Crystal  Case  Theory  Remark  Result
AlH$_{2}$(acac)* → AlH(acac)* + H* over the Pt(111) slab  acac: acetylacetonate  r2SCAN+rVV10//rev-vdW-DF2  the same calculation in rev-vdW-DF2 missed its lab check; the saddle is mainly another motion than the bond's breaking  transition-state energy relative to the adsorbed reactant 0.04 eV; transition-state energy referenced to the vapor-phase reactant -0.58 eV
reaction Sc(cyclo[C(CH2)CHCHCHCH])(MeCp)* → Sc(MeCp)* + cyclo[C(CH2)CHCHCHCH]* on Sc/Si-terminated ScSi(010) (axes c < a < b)  -  optB88-vdW//rev-vdW-DF2  the same calculation in rev-vdW-DF2 missed its lab check; DFT didn't follow the whole path  transition-state energy relative to the adsorbed reactant 1.59 eV
MoO$_{2}$Br$_{2}$* → MoOBr$_{2}$* + O* on Mo-precovered, Si-terminated tetragonal MoSi$_{2}$(112) (19.4 Mo/nm²)  surface cell area 1.24 nm²  rev-vdW-DF2  this method missed its lab check on clean surfaces' barriers; the surface itself rearranges; an adsorbed state may be short-lived; it may split as it lands; the barrier may be far too high, as the path may not begin at the reactant's lowest pose  transition-state energy relative to the adsorbed reactant 1.10 eV
the reaction CH2CH* → CH2C* + H* on Al/Cu-terminated η2-CuAl(001) (axes b < c < a)  -  RPBE//rev-vdW-DF2  -  transition-state energy relative to the adsorbed reactant 1.59 eV
reaction CH4* → CH3* + H* on Al-terminated γ-TiAl(110) precovered with 10.2 CH3 per nm²  surface cell area 1.37 nm²  r2SCAN+rVV10//rev-vdW-DF2  the same calculation in rev-vdW-DF2 missed its lab check on clean surfaces' barriers; the surface itself rearranges; the layer rearranges into a lower form than its reference; the layer has a lower arrangement that the search missed; counts from the reactant's rearranged layer; may include a further rebuilding of the surface; the slab's lower magnetic state isn't used  transition-state energy relative to the adsorbed reactant 2.19 eV
the reaction MoH2Cp2* → MoH2(cyclo[CCHCHCHCH])(Cp)* + H* on Mo(321)  -  r2SCAN+rVV10//rev-vdW-DF2  the same calculation in rev-vdW-DF2 missed its lab check; an adsorbate's ring lies on the surface, and has nearly left its metal; it probably has a faster way to split  transition-state energy relative to the adsorbed reactant 0.44 eV
reaction Mo(cyclo[CCHCHCHCH])* → Mo* + cyclo[CCHCHCHCH]* on Mo/N-terminated β-Mo2N(001)  -  optB88-vdW//rev-vdW-DF2  the same calculation in rev-vdW-DF2 missed its lab check; DFT didn't follow the whole path  transition-state energy relative to the adsorbed reactant 1.44 eV
the reaction SiH3N(CH3)2* → N(CH3)2* + SiH3* on Si-terminated CoSi2(111) precovered with 16.1 Si per nm²  1.12 nm² cell  rev-vdW-DF2  this method missed its lab check on clean surfaces' barriers  transition-state energy relative to the adsorbed reactant 0.39 eV; transition-state energy referenced to the vapor-phase reactant -0.38 eV
CH$_{2}$C(O)CHC(a) → CH$_{2}$CCHC(a) + O(a) on the Al-terminated (10$\bar{1}$1) face of Ni$_{2}$Al$_{3}$  -  rev-vdW-DF2  this method missed its lab check  transition-state energy relative to the adsorbed reactant 1.35 eV
bond cleavage in CHCHC* to yield CHC* and CH* on the Si-terminated HfSi(210) slab (bulk cell with b < c < a)  -  RPBE//rev-vdW-DF2  -  transition-state energy relative to the adsorbed reactant 1.62 eV
the reaction CH3C* → CH2C* + H* on Rh(100)  -  optB88-vdW//rev-vdW-DF2  the same calculation in rev-vdW-DF2 missed its lab check  transition-state energy relative to the adsorbed reactant 0.75 eV
reaction AlH(hfac)* → Al(hfac)* + H* on Al/Cu-terminated θ-CuAl2(101)  hfac: hexafluoroacetylacetonate  r2SCAN+rVV10//rev-vdW-DF2  the same calculation in rev-vdW-DF2 missed its lab check  transition-state energy relative to the adsorbed reactant 0.64 eV
splitting of CHCHCHCHCCH* into CHCHCHCH* + CHC* on the mixed hafnium/nitrogen-terminated HfN(100) surface  -  r2SCAN+rVV10//rev-vdW-DF2  the same calculation in rev-vdW-DF2 missed its lab check; a much lower path may exist  transition-state energy relative to the adsorbed reactant 1.24 eV
SiH$_{2}$I$_{2}$* → SiH$_{2}$I* + I* on Cl-precovered, Si-terminated Mo$_{3}$Si(110) (8.9 Cl/nm²)  surface cell area 1.35 nm²  RPBE//rev-vdW-DF2  it may split as it lands; the layer rearranges into a higher form than its reference, and a lower one may exist; the reactant is unbound in this method, so this means little  transition-state energy relative to the adsorbed reactant 4.37 eV
reaction Ti(N(CH3)2)2Cl2* → Ti(N(CH3)2)2Cl* + Cl* on Al-terminated Al3Ti(110) precovered with 2.9 N(CH3)2 per nm²  surface cell area 1.4 nm²  optB88-vdW//rev-vdW-DF2  the same calculation in rev-vdW-DF2 missed its lab check on clean surfaces' barriers; the layer rearranges into a higher form than its reference, and a lower one may exist; the barrier may be too high, as the path starts above the reactants' lowest state; the program warned about an electronic state  transition-state energy relative to the adsorbed reactant 0.56 eV
the reaction Ir(CH2CHCH2)(CO)3* → Ir(CH2CHCH)(CO)3* + H* on Ir(211) precovered with 7.7 O per nm²  1.82 nm² cell  RPBE//rev-vdW-DF2  an adsorbed state may be short-lived; it may split as it lands; a lower path, on which other bonds change too, may exist; the path may rise further; only an estimate, as no saddle converged; the reactant is unbound in this method, so this means little  transition-state energy relative to the adsorbed reactant 1.07 eV